DFT results

Calculations on an In-on-Ge substitution in Hf5Ge3 [P63/mcm, No. 193] (1 in 12) with HSE12 yield a density of states within about 0.4 eV of the Fermi level of 0.332 states/eV per atom.
With MS-B86bl, we obtain for Pd4Ag3Te [I4/mmm] a density of states within about 0.4 eV of the Fermi level of 0.451 states/eV per atom.
Calculations on a Ni-on-Au substitution (next to 3 Au) in La2Au3Cu [Pmm2, No. 25] (1 in 12) with SG4 yield a density of states within about 0.4 eV of the Fermi level of 0.695 states/eV per atom.
Calculations on an Er-on-Gd substitution in Th3P4-type Gd3S4 (16.7% Er) with HSE06 yield a density of states within about 0.4 eV of the Fermi level of 0.225 states/eV per atom, a spin polarisation near the Fermi level of 38.68 %, a net spin moment of the cell of 38 μB and a largest spin moment on one atom of 7.136 μB.
With HISS+SOC, we obtain for a neutral vacancy on the N sublattice in Ta4Al2CN [P-3m1, No. 164] (32-atom cell) a density of states within about 0.4 eV of the Fermi level of 0.293 states/eV per atom.
With HSE12s, we obtain for a neutral Nb-on-Zr antisite in Zr2NbSi2 [P4/mbm, No. 127] (30-atom cell) a density of states within about 0.4 eV of the Fermi level of 0.361 states/eV per atom.
Calculations on As substituting for Sb (site 2 of 3) in Ba2Rh3PdSb4 [C222] (1 in 12) with SG4 yield a density of states within about 0.4 eV of the Fermi level of 0.663 states/eV per atom.
Calculations on an As-on-Mo substitution in MoP2 [Cmc21, No. 36] (12.5% As) with r²SCAN yield a density of states within about 0.4 eV of the Fermi level of 0.192 states/eV per atom.
Calculations on PtNi3Al4 [I4/mmm, No. 139] with vdW-DF2 yield a density of states within about 0.4 eV of the Fermi level of 0.426 states/eV per atom.
Calculations on a neutral vacancy on the C sublattice (next to 4 Hf and 2 Zr) in Hf2Zr2C3 [P-1, No. 2] (28-atom cell) with r²SCAN yield a density of states within about 0.4 eV of the Fermi level of 0.341 states/eV per atom.
With r²SCAN, we obtain for a neutral vacancy on the Y sublattice in BaYZn2Ge2 [P63/mmc, No. 194] (36-atom cell) a density of states within about 0.4 eV of the Fermi level of 0.400 states/eV per atom.
With PBEsol, we obtain for Ni substituting for Rh (next to 4 Mg, 6 Rh and 4 Ti) in MgTi2Rh3 [P4/mmm] (1 in 12) a density of states within about 0.4 eV of the Fermi level of 0.818 states/eV per atom.
With r²SCAN, we obtain for ScFeAl2 [P4/mmm] (remark: doubtful: it relaxed to a cell whose proportions differ from the given one's by over 8%) a density of states within about 0.4 eV of the Fermi level of 0.497 states/eV per atom, a spin polarisation near the Fermi level of -6.83 % and a largest spin moment on one atom of 2.331 μB.
With r2SCAN+rVV10, we obtain for MnCoPtZn [F-43m] a density of states within about 0.4 eV of the Fermi level of 0.632 states/eV per atom, a spin polarisation near the Fermi level of -34.76 % and a largest spin moment on one atom of 3.651 μB.
Calculations on SrY3Zn4 [P4/mmm, No. 123] with WC yield a density of states within about 0.4 eV of the Fermi level of 0.821 states/eV per atom.
With HISS, we obtain for RuPb8 [P-62m, No. 189] a density of states within about 0.4 eV of the Fermi level of 0.379 states/eV per atom.